Calculated properties

self-trapped holes (a peroxide at charge +2) in amorphous InGaZnO4 of low density (4.75 g/cm³), on atoms within a few Å of an O site at the top of the valence band, originally bonded to Zn at 1.92 Å, Zn at 1.94 Å, In at 2.12 Å, Fermi level at the conduction band minimum, against the perfect film by HSE06 (remark: a learned potential made the glass; not checked against measurements, and a related check on crystals missed; a single hole may be bound too weakly; one site in one model) → formation energy of the defect in the +1 charge state 2.06 eV
F on O's site in amorphous In-Ga-Zn oxide (In:Ga:Zn = 10:1:1), mean over sites, Fermi level at the conduction band minimum, against ½F2 and ½O2 by DD-PBE0 (remark: a learned potential made the glass; not checked against measurements; some sites trap no further electrons) → formation energy of the defect in the +1 charge state -1.09 eV
cyclo-CH(O)CHCHCHCHCH adsorbed on Ir(211) by rev-vdW-DF2 (remark: this method missed its lab check) → formation energy relative to H₂O(g), CH₄(g) and H₂(g) 4.60 eV
NH adsorbed on NH-covered Rh(111) (initial coverage 7.9 per nm²), cell cross-section 1.01 nm^2 by rev-vdW-DF2 (remark: this method missed its lab check on clean surfaces) → formation energy with NH₃(g) and H₂(g) as reference states 1.19 eV, shift in adsorption energy vs. the clean surface (positive if weaker) 1.44 eV
Ti(HF)(NH)F₂/TiN(100) with mixed N/Ti termination by optB88-vdW//rev-vdW-DF2 (remark: the same calculation in rev-vdW-DF2 missed its lab check; some starts fell apart, so it may be short-lived) → E_form using solid Ti and HF, NH₃ and H₂ gases as references -5.94 eV
CH₃CCCCH₃/Mo(110) by rev-vdW-DF2 (remark: this method missed its lab check) → formation energy with CH₄(g) and H₂(g) as reference states 2.92 eV
CCHCH(O)CHCC adsorbed on Ru(10-11) by optB88-vdW//rev-vdW-DF2 (remark: the same calculation in rev-vdW-DF2 missed its lab check) → formation energy relative to CH₄(g), H₂O(g) and H₂(g) 5.70 eV
Si₂/Al₃Sc(111) with mixed Al/Sc termination by optB88-vdW//rev-vdW-DF2 (remark: the same calculation in rev-vdW-DF2 missed its lab check) → formation energy with SiH₄(g) and H₂(g) as reference states 0.00 eV